Simulation summary

| Formula | Space group | Case | Theory | Remark | Result |
|---|---|---|---|---|---|
| Ge1 Pt5 Sc1 (112) | P4/mmm, #123 | - | r2SCAN meta-GGA | - | work function 5.1 eV |
| Cu6 S8 Ta1 V1 | P4̄m2, #115 | Ni_Cu | the study of a defect (r2SCAN, against HSE06's band edges) | - | defect formation energy at mid-gap under the most favorable growth conditions 0.25 eV |
| Be2Ge2As3P | C2 | - | G₀W₀@r2SCAN (with r2SCAN's spin-orbit coupling added) | - | calculated min. direct gap (G0W0, incl. SOC) 1.83 eV; calculated Eg,dir − Eg (G0W0+SOC) 0.39 eV |
| H1 P1 Sr1 | R3m, #160 | - | HSE06 hybrid DFT | - | cell volume per atom 21 Å³/atom |
| K3In2Te4 | Pnnm | (031) surface | r2SCAN meta-GGA | - | E_surf 0.2 J m-2 |
| Dy2Co2In | Cmmm | (061) surface | r2SCAN meta-GGA | - | E_surf 1.3 J m-2 |
| Bi3 Hf4 Te1 | Pmmn, #59 | - | r2SCAN meta-GGA | - | cell volume per atom 27 Å³/atom |
| Cu1 O6 V2 | P1̄, #2 | - | r2SCAN meta-GGA | - | theoretical density 3.93 g/cm3; E_compound − E_competing phases -5 meV/atom; cohesive energy (E_coh) 5.49 eV atom⁻¹ |
| YB | R-3m | (0001) surface | r2SCAN+rVV10 | - | E_surf 1.1 J m-2 |
| W2N | P63/mmc | - | r2SCAN+rVV10 | - | net magnetic moment μ 0.0 μB per atom |
| B2 Ca1 Ni5 | Immm, #71 | - | r2SCAN meta-GGA | - | net magnetic moment μ 0.0 μB per atom |
| Mn1 Si1 Sm1 | P4/nmm, #129 | - | r2SCAN meta-GGA | - | B0 81 GPa |
| Ga6 O14 Sr5 | P2₁/c, #14 | Lu_Sr | the study of a defect (r2SCAN, against HSE06's band edges, with one trapped carrier's self-interaction removed) | - | defect formation energy at mid-gap under the most favorable growth conditions 0.10 eV |
| ZnNiGeO4 | P4122 | element: O | r2SCAN+U | - | E_f(V_O) at the surface 2.72 eV |
| Al6 F1 N12 Zr24 | Amm2, #38 | no spin | r2SCAN meta-GGA | - | calculated bandgap 0.0 eV |
| N6 Y5 Zr1 | C2/m, #12 | Sᵢ | r2SCAN meta-GGA | with one N atom pushed out of its site, with the framework broken | S binding energy (one added atom) -1.98 eV |
| P3 Rb1 Zn4 | P4/mmm, #123 | - | r2SCAN meta-GGA | - | theoretical density 4.43 g/cm3; E_compound − E_competing phases -19 meV/atom; cohesive energy (E_coh) 2.51 eV atom⁻¹ |
| As1 Cu1 Te1 | Pnma, #62 | - | r2SCAN+rVV10 | - | enthalpy of formation 0.0 eV atom⁻¹ |
| Ni1 Ta1 (110) | Cmcm, #63 | no spin | r2SCAN meta-GGA | - | E_surf 2.7 J m-2 |
| As1 Ga1 S1 Zn1 | Pca2₁, #29 | - | HSE06+D3 | - | enthalpy of formation -0.6 eV atom⁻¹ |
| orthorhombic WP | - | - | r2SCAN meta-GGA | - | enthalpy of formation -0.4 eV atom⁻¹ |
| Fe8 Ga1 (301) | I4/mmm, #139 | - | r2SCAN meta-GGA | - | E_surf 2.3 J m-2 |
| Cu1 In2 Li1 Te4 | I4̄, #82 | - | derived from HSE06, and from the study of doping limits (r2SCAN, against HSE06's band edges) | - | energy difference between the n-type and p-type doping limits 1.01 eV |
| VMo2O6 | P42/mnm | - | HSE06 hybrid DFT | - | calculated smallest direct gap 0.44 eV |
| Bi1 Ca2 K3 O6 (101̄) | C2/m, #12 | - | r2SCAN meta-GGA | - | ionization energy 3.8 eV |
| Fe8 Mn1 Ta3 (011̄2) | P3m1, #156 | - | r2SCAN meta-GGA | - | E_surf 2.8 J m-2 |
| Lu1 O6 V2 | P1̄, #2 | - | r2SCAN+U | - | net magnetic moment μ 0.0 μB per atom |
| Ga1 O2 Sn1 | R3̄m, #166 | - | a learned potential, on slabs that it relaxed and DFT didn't | - | area-weighted surface energy of the Wulff shape (MLIP-relaxed slabs, no DFT relaxation) 0.641 J m-2; surface area share of the dominant form in the equilibrium morphology (slabs relaxed by ML potential, not DFT) 66 %; equilibrium crystal shape (ECS) flatness (slabs relaxed by ML potential, not DFT) 1.16; elongation of the Wulff construction from slabs optimized with a machine learning interatomic potential but not with DFT 1; ECS sphericity from MLFF-relaxed slabs without DFT relaxation 0.88 |
| Ga3 La1 O7 Sr1 | Cmm2, #35 | Clᵢ | r2SCAN, against HSE06's band edges | - | donor level below the CBM 3.81 eV; acceptor ionisation energy (EA − EV) 1.24 eV; deepest defect level measured from the nearest band edge 1.24 eV |
| Ti3SnN | Cmcm | - | r2SCAN meta-GGA | - | B0 147 GPa |
| Cr1 Lu1 O3 | Pnma, #62 | - | r2SCAN+U (on a learned potential's structures, which DFT didn't relax again where its forces were small, with any size correction from that potential's own relaxations) | here with no correction for the supercell's size | 3D percolation barrier for vacancy-mediated O migration 1.24 eV |
| ordered Mg₀.₅Cd₀.₅O | R3̄m, #166 | - | HSE06 hybrid DFT | - | calculated smallest direct gap 3.44 eV |